{"compound": "MoSi2", "space_group": "I4/mmm", "system": "isolated [100] nanowire with a diameter of 1.26 nm, made, periodic Mo10Si20 cell of 30 atoms, current parallel to the wire, at 300 K", "method": "DFT (r2SCAN)", "remark": "not checked against measurements", "conductance in the ballistic limit [G₀]": 5.32, "ballistic Landauer conductance per cross-sectional area G/A [×10¹⁵ S/m²]": 0.329, "area-normalized ballistic conductance relative to bulk": 3.04, "ratio of electrical conductivity to that of the bulk for a common constant relaxation time": 1.66}
{"compound": "the transition state of the gas-phase silylation AlF3 + SiHCl3 → Al(SiCl3)F2 + HF", "system": "singlet path", "method": "ωB97X-D3(BJ)", "Al-F distance (breaking bond) [Å]": 1.92, "Al–F Mayer BO (bond being broken)": 0.49, "H-Si distance (breaking bond) [Å]": 2.13, "H–Si Mayer BO (bond being broken)": 0.26, "incipient Al–Si bond distance [Å]": 2.54, "Mayer bond order of the developing aluminum–silicon bond": 0.51}
{"compound": "exchange reaction In(CH3)3(g) + SiH2I2(g) → In(CH3)2I(g) + SiH2ICH3(g)", "method": "transition-state theory with Eckart tunneling on CCSD(T)//ωB97X-D3(BJ)", "remark": "not checked against measurements; its basis overbinds saddles with such heavy atoms, so the barrier is probably too low", "log10 of the high-pressure-limit rate constant (cm³ molecule⁻¹ s⁻¹) at 100 °C": -24.6, "log10 of the high-pressure-limit rate constant (cm³ molecule⁻¹ s⁻¹) at 200 °C": -22.7, "log10 of the high-pressure-limit rate constant (cm³ molecule⁻¹ s⁻¹) at 300 °C": -21.5, "log10 of the high-pressure-limit rate constant (cm³ molecule⁻¹ s⁻¹) at 400 °C": -20.6}
{"compound": "alpha-quartz SiO2", "system": "hafnium incorporated on the silicon sublattice neighboring nitrogen incorporated on the oxygen sublattice, charge +2, C1 symmetry, atom: the defect's N, with 1 O, 1 Si and 1 Hf as neighbours", "method": "DFT (r2SCAN)", "highest single-atom vibrational wavenumber with all other atoms frozen [cm-1]": 1044, "second-highest vibrational wavenumber from the single-atom partial Hessian (all other atoms frozen) [cm-1]": 637, "ν̃_E (softest axis, all other atoms fixed) [cm-1]": 356}
{"compound": "amorphous MoO3 with 4.1 OH per nm² (a model of molybdenum's native oxide)", "system": "reaction [C4H9O3P]H* + MoO2Cl2 → [C4H9O3P]MoO2Cl* + HCl at a full inhibitor layer of butylphosphonic acid (bound by BuPO3H2 + OH* → PC4H10O3* + H2O; 3.4 per nm²), 1.46 nm² cell, gas at 10 Pa", "method": "transition-state theory on optB88-vdW//r2SCAN+rVV10", "remark": "not checked against measurements; a chelated product may be lower; from a constrained structure, not a true saddle; one patch of a glass that a learned potential made; with estimated vibrations", "log10 of the backward rate constant (s⁻¹) at 400 °C": 11.2}
{"compound": "clean α-Al2O3(0001)", "system": "surface O atom (bonded to 5 Al; 2.1 Å below the adsorbate-free surface's top heavy atom; one of 3 alike) beside reacted SiCl4 (split into Cl3Si (on Al and O) and Cl (on Al)), adsorbate coverage of 0.73 per nm²", "method": "PBEsol ΔSCF on r2SCAN+rVV10 geometries", "remark": "its lab check passed, but had no case like this; other products may be lower", "O 1s core-electron binding energy (CEBE) from the adsorbate-free substrate's vacuum level on a scale anchored to one measured line [eV]": 536.04, "O 1s core-level shift with respect to the substrate line [eV]": 0.58}
{"compound": "In-Ga-Zn oxide (amorphous, 5:1:6 metal atomic ratio)", "system": "Zn atom (neighbours O at 1.97, 1.98 and 2.00 Å; H at 1.66 Å; nearest metal Zn at 2.99 Å; 1.66 Å from the defect) at interstitial H (charge -1; as H on metal; nearest metals Zn at 1.7 Å, Zn at 1.7 Å, Ga at 2.8 Å, Zn at 3.0 Å and In at 3.1 Å)", "method": "LAK ΔSCF on r2SCAN geometries", "remark": "not checked against measurements; a learned potential made the glass; usually not the lowest form at this charge; without the cell's charged background, about 0.2 eV higher per unit of positive charge", "Zn 2p chemical shift in binding energy, referenced to the average of all Zn sites in the defect-free film [eV]": 0.06}
{"compound": "reaction 2 RhAl(s) + [RhCl3]2(g) → 4 Rh(s) + [AlCl3]2(g)", "method": "r2SCAN+rVV10//rev-vdW-DF2", "remark": "this method missed its lab check, putting depositions too far uphill", "electronic energy change of the reaction, ΔE [eV]": -6.32, "Gibbs free energy of reaction at 200 °C and 1 bar partial pressure of each gas [eV]": -6.14, "Gibbs free energy of reaction at 300 °C and 1 bar partial pressure of each gas [eV]": -6.11, "Gibbs free energy of reaction at 400 °C and 1 bar partial pressure of each gas [eV]": -6.08}
{"compound": "c-Si", "system": "interstitial tantalum atom", "method": "DFT (r2SCAN)", "remark": "the spin is unsure; a lower state may be missing", "unpaired-electron count n_unp at a net charge of +2": 3, "unpaired-electron count n_unp at a net charge of 0": 1, "unpaired-electron count n_unp at a net charge of -1": 0.0, "Ta local moment for q = +2 (PAW sphere) [Bohr magnetons]": 0.98, "Ta local moment for q = 0 (PAW sphere) [Bohr magnetons]": 0.28}
{"compound": "polar orthorhombic (Pca21) HfO2 with uncompensated vacancies on 1.56% of the O sites", "system": "clamped to the polar phase's (001) plane at -2% biaxial strain, in its own lowest orientation, Hf32O63 cell", "method": "r2SCAN+rVV10", "remark": "not checked against measurements", "energy above the polar Pca2_1 film [meV per formula unit]": -22.5}
{"compound": "an isolated pair of neutral Ca and Au atoms", "system": "lowest electronic state found, relative to the separate atoms", "method": "scalar-relativistic ωB97M-V", "remark": "not checked against measurements", "interatomic potential energy U(r) at r = 0.3 Å [eV]": 9004.9, "interatomic potential energy U(r) at r = 0.35 Å [eV]": 6050.1, "interatomic potential energy U(r) at r = 0.4 Å [eV]": 4171.3, "interatomic potential energy U(r) at r = 0.45 Å [eV]": 2946.3, "interatomic potential energy U(r) at r = 0.5 Å [eV]": 2136.7, "interatomic potential energy U(r) at r = 0.6 Å [eV]": 1200.0}
{"compound": "Hf0.5Zr0.5O2:Pb (Pca2₁, 6.25% cation-site substitution, 3.12% of O sites vacant for charge balance)", "system": "fully relaxed, single Hf15Zr15Pb2O62 SQS", "method": "DFT-PBEsol", "mean static dielectric constant at fixed strain": 25.2, "static dielectric constant along the long a axis at fixed strain": 23.0, "clamped static relative permittivity along b": 26.0, "static dielectric constant along the polar c axis at fixed strain": 26.6}
{"compound": "zinc-blende Si0.5Ge0.5", "space_group": "F-43m", "system": "interstitial hydrogen atom neighboring an interstitial oxygen atom, an ordered alloy, charge -1, Cs symmetry, local vibrational mode: the 3rd highest of 8, shared by the defect's O and H", "method": "RPBE at r2SCAN's lattice", "vibrational wavenumber in the harmonic approximation using a cell with 64 sites and a single k point [cm-1]": 853}
{"compound": "non-crystalline InGaZnO4", "system": "O atom (neighbours Ga at 1.84 Å (which has 3 O), Zn at 1.95 Å (5 O), Zn at 1.98 Å (5 O); 2.53 Å from the defect) at an O vacancy (charge 0; the missing O was bonded to 1 In, 1 Ga and 2 Zn; nearest metals Ga at 1.5 Å, Zn at 1.7 Å, In at 2.3 Å, Zn at 2.6 Å and Zn at 3.3 Å), spectral broadening 1 eV, measured ZnO peak used as the energy calibration standard", "method": "r2SCAN with a full core hole", "remark": "such values missed their lab check; a learned potential made the glass", "onset energy of the oxygen K-edge NEXAFS spectrum at the 0.25 Mb level [eV]": 531.69, "center of mass of the O K-edge XAS spectrum between 528 and 548 eV [eV]": 538.76, "X-ray absorption peak energy E_p (O K edge, 1st of 5 peaks) [eV]": 534.8, "absorption peak position E_peak at the O K edge (peak 2 of 5) [eV]": 536.3, "photon energy at the 3rd of 5 O K-edge absorption maxima [eV]": 538.1, "X-ray absorption peak energy E_p (O K edge, 4th of 5 peaks) [eV]": 541.5}
{"compound": "NH2/NH-terminated β-Si3N4(0001) (6.0 NH2 nm⁻², 6.0 NH nm⁻²)", "system": "band of the antisymmetric C-H stretch of CH2 bonded to two C (mixed with the antisymmetric C-H stretch of CH2 bonded to C and Si; antisymmetric C-H stretch of CH3 bonded to C; one mode per cell) at the reacting site after the step N-H* + Si(nPr)Cl3 → N-Si(nPr)Cl2* + HCl, cell area 1.5 nm²", "method": "r2SCAN+rVV10", "remark": "the product may have lower forms", "d_avg of the bonds involved in the stretching mode [Å]": 1.095, "bond-parallel Cartesian force constant k_∥ between the two bonded atoms [eV/Å²]": 29.3, "band composition (share of the assigned motion) [%]": 54}
{"compound": "Ti3SiC2", "space_group": "P6_3/mmc", "system": "cell and coordinates from the r²SCAN meta-GGA", "method": "r2SCAN + Boltzmann transport with a constant mean free path", "remark": "not checked against measurements", "transverse orbital magnetoresistance Δρ/ρ at Bλ = 100 T nm (averaged over three axes) [%]": 0.99, "transverse orbital magnetoresistance Δρ/ρ at Bλ = 1000 T nm (averaged over three axes) [%]": 19, "ordinary (orbital) longitudinal magnetoresistance averaged over three axes at a field–mean-free-path product of 100 T nm [%]": 0.35, "ordinary (orbital) longitudinal magnetoresistance averaged over three axes at a field–mean-free-path product of 1000 T nm [%]": 5.2}
{"compound": "the reaction AlH3Br* + ScBr2* → AlH2Br* + ScHBr2* on Al/Sc-terminated Al3Sc(111)", "method": "RPBE//rev-vdW-DF2", "remark": "this method puts whole depositions too far uphill", "reaction energy at infinite separation of the adsorbed species [eV]": -0.26}
{"compound": "oxygen vacancy (V_O) in amorphous indium gallium oxide with In:Ga = 1:1", "system": "180-atom cell, configuration 2, Fermi energy at the conduction band edge, ½O2 reference", "method": "DFT (r2SCAN)", "remark": "a learned potential made the glass; not checked against measurements; corrected for the glass's own relaxation", "E_form,min + E_mig (long-range), charge +2 [eV]": 3.14}
{"compound": "SiCl2 adsorbed on amorphous HfO2 with 6.7 OH per nm²", "system": "coverage 0.84 per nm², intact", "method": "r2SCAN+rVV10", "remark": "one small patch, and a learned potential made the glass; a bond of the surface opens", "surface distortion energy [eV]": 2.15, "adsorbate strain energy (distortion/interaction analysis) [eV]": 0.31, "interaction energy of the strained adsorbate and surface in the distortion/interaction analysis [eV]": -4.54, "non-local van der Waals contribution to the adsorption energy [eV]": -0.27, "adsorption-induced change in zero-point energy [eV]": 0.05, "highest harmonic wavenumber of the adsorbate [cm-1]": 858}
{"compound": "gas-phase electron-impact dissociative ionization CoCl(CO) + e⁻ → Cl⁺ + Co(CO) + 2e⁻", "method": "ωB97M-V//ωB97X-D3(BJ)", "remark": "not checked against measurements; spin-contaminated", "thermochemical onset at 0 K [eV]": 17.71}
{"compound": "NbN", "space_group": "Fm-3m", "system": "tensile loading in the [110] direction, uniaxial stress state", "method": "RPBE", "remark": "in r2SCAN the structure is unstable, or nearly so, even before it's strained", "tensile stress (true) at 10% extension [GPa]": 10.2}
{"compound": "amorphous TiO2 with 4.1 OH per nm²", "system": "reaction O-H* + HfCl4 → O-HfCl3* + HCl at a full inhibitor layer of bis(dimethylamino)dimethylsilane (bound by SiMe2(NMe2)2 + H* → SiC4H12N* + C2H7N; 2.0 per nm²), less one molecule per cell,, 1.46 nm² cell, gas at 10 Pa", "method": "transition-state theory on HSE06-D3(BJ)//r2SCAN+rVV10", "remark": "not checked against measurements; from a constrained structure, not a true saddle; one patch of a glass that a learned potential made; with estimated vibrations", "Arrhenius E_a of the reaction from the adsorbed state at 250 °C [eV]": 0.49, "log10 of the forward rate constant from the adsorbed state (s⁻¹) at 250 °C": 8.4, "log10 of the reactive sticking probability at 250 °C": 0.0}
{"compound": "In-Ga-Zn oxide (amorphous, 4:2:3 metal atomic ratio)", "system": "In atom (bonded to 5 O; to 6 O without the defect; 2.55 Å from the defect) at an O vacancy holding one H (charge +1; as H on metal; the missing O was bonded to 1 In, 1 Ga and 1 Zn; nearest metals Ga at 1.9 Å, Zn at 2.3 Å, In at 2.6 Å, Zn at 3.0 Å and In at 3.5 Å)", "method": "HSE06 on r2SCAN geometries", "remark": "such values missed their lab check, which had only other elements; a learned potential made the glass; the sign means little, as η is near 1", "C_Q(¹¹⁵In) [MHz]": -183}
{"compound": "TiN (100), bare", "system": "reaction [C4H10O3P]* + Mo(PhEt)2 → [C4H10O3P]Mo(PhEt)* + PhEt (Mo(PhEt)2 = bis(ethylbenzene)molybdenum) at a full inhibitor layer of butylphosphonic acid (bound by BuPO3H2 → PC4H10O3* + ½ H2; 5.6 per nm²), less one molecule per cell,, 1.78 nm² supercell", "method": "r2SCAN+rVV10", "remark": "not checked against measurements; from a constrained structure, not a true saddle; its electronic state is in doubt", "apparent activation energy relative to the separated reactants [eV]": 4.91, "activation barrier relative to the adsorbed state [eV]": 5.49}